* ZnTe:In (F-43m, N_In = 2.8×10²⁰ cm⁻³, 1.56% of Zn sites), non-SOC calculation, ordered array of charge-neutral dopants, undoped r2SCAN+rVV10 cell parameters: TASK on r²SCAN geometries (remark: not checked against measurements; one dopant per cell can't show mixed charge states) number of free carriers per dopant in the host's bands 0.00
* α-Ga2O3 (R-3c) containing 2.6×10²¹ cm⁻³ substitutional Sb on Ga sites (6.25% site fraction), periodic dopants in charge state q = 0, undoped lattice parameters from r2SCAN, w/o SOC: LAK on r²SCAN geometries (remark: not checked against measurements; one dopant per cell can't show mixed charge states) number of free carriers per dopant in the host's bands 0.00
* hexagonal AlN (P63mc) with Te substituting for 6.25% of the N atoms (3.0×10²¹ cm⁻³), periodic dopants in charge state q = 0, undoped lattice parameters from r2SCAN, w/o SOC: LAK on r²SCAN geometries (remark: not checked against measurements; the structure may be peculiar to so small a cell; one dopant per cell can't show mixed charge states) number of free carriers per dopant in the host's bands 0.00
* β-Ga2O3 (C2/m) with Y on 8.33% of the Ga sites (3.2×10²¹ cm⁻³), periodic array of neutral dopants, site beside 6 O, at the undoped r2SCAN lattice, no spin-orbit coupling: LAK on r²SCAN geometries (remark: not checked against measurements) number of free carriers per dopant in the host's bands 0.00
* Sn_Ti-doped cubic SrTiO3 (Pm-3m) at 6.25% Ti-site occupancy (1.0×10^21 cm^-3), periodic dopants in charge state q = 0, undoped lattice parameters from r2SCAN, w/o SOC: HSE06 on r²SCAN geometries (remark: not checked against measurements; forms that distort the whole host were lower) number of free carriers per dopant in the host's bands 0.00, theoretical gap between the doped cell's filled and empty bands (at the sampled k-points) 3.398 eV
* AlN (P63mc) with Ge on 2.78% of the Al sites (1.3×10²¹ cm⁻³), periodic array of neutral dopants, at the undoped r2SCAN lattice, no spin-orbit coupling: HSE06 on r²SCAN geometries (remark: not checked against measurements; one dopant per cell can't show mixed charge states) number of free carriers per dopant in the host's bands 0.00
* AlAs:Ge (F-43m, N_Ge = 3.4×10²⁰ cm⁻³, 1.56% of Al sites), periodic dopants in charge state q = 0, undoped lattice parameters from r2SCAN, w/o SOC: TASK on r²SCAN geometries (remark: not checked against measurements; one dopant per cell can't show mixed charge states) number of free carriers per dopant in the host's bands 0.00
* cubic SrTiO3 (Pm-3m) with Zr on 3.7% of the Ti sites (6.2×10²⁰ cm⁻³), periodic array of neutral dopants, at the undoped r2SCAN lattice, no spin-orbit coupling: TASK on r²SCAN geometries (remark: not checked against measurements; forms that distort the whole host were lower) number of free carriers per dopant in the host's bands 0.00
* P63mc 4H-SiC with 6.25% Tl occupancy of the Si sublattice (3.0×10²¹ cm⁻³), ordered neutral h-site dopants, 4 C neighbors, undoped-host lattice (r2SCAN), site sym. 3m, w/o SOC: HSE06 on r²SCAN geometries (remark: not checked against measurements; another form is close in energy, and other methods may prefer it; one dopant per cell can't show mixed charge states) number of free carriers per dopant in the host's bands 0.00
* Mn-doped β-Ga2O3 (C2/m, 4.17% of Ga sites substituted, 1.6×10²¹ cm⁻³), neutral impurity under periodic boundary conditions, site surrounded by 6 O, site-symmetry group m (Cs), cell held at the undoped r2SCAN lattice, without spin-orbit coupling: TASK on r²SCAN geometries (remark: not checked against measurements; another form is close in energy, and other methods may prefer it; one dopant per cell can't show mixed charge states) number of free carriers per dopant in the host's bands 0.00